| compound | method | remark | result |
|---|---|---|---|
| tetragonal SnO2(100)/cubic AgBr(110) interface | r2SCAN+rVV10 | - | work of separation W_sep 0.83 J m-2; minimum distance across the interface d_min 2.27 Å; interfacial dipole shift 0.63 eV |
| tetragonal LaCuOSe(102)/cubic GaP(100) interface | r2SCAN+rVV10 | - | work of separation W_sep 1.00 J m-2; minimum distance across the interface d_min 1.90 Å; interfacial dipole shift -0.98 eV |
| Fm-3m PbS(110) on Pmc21 AlInN2(100) [wurtzite (11-20)] | r2SCAN+rVV10 | - | work of separation W_sep 1.10 J m-2; minimum distance across the interface d_min 2.26 Å; interfacial dipole shift -0.92 eV |
| P63mc CdS(11-20) on R-3c AlF3(01-12) | r2SCAN+rVV10 | - | work of separation W_sep 0.95 J m-2; minimum distance across the interface d_min 2.26 Å; interfacial dipole shift -2.09 eV |
| cubic HfN(100)/layered antiperovskite Na4OI2(001) interface | r2SCAN+rVV10 | this method failed a lab check: work of separation | work of separation W_sep 0.44 J m-2 |
| fluorite-structured CdF2(111)–Au(111) interface | r2SCAN+rVV10 | this method failed a lab check: a work of adhesion's change between two substrates | work of separation W_sep 0.62 J m-2; W_adh (upper limit 2 × metal surface energy) 0.62 J m-2; contact angle θ 119 ° |
| rock-salt InTe(100)/tetragonal CuMnAs(001) interface | r2SCAN+rVV10 | - | work of separation W_sep 1.44 J m-2; minimum distance across the interface d_min 2.61 Å; contact potential -0.38 eV |
| tetragonal Ba2OTe(001)/cubic Si(100) interface | r2SCAN+rVV10 | - | work of separation W_sep 0.71 J m-2; minimum distance across the interface d_min 2.70 Å; interfacial dipole shift -2.17 eV |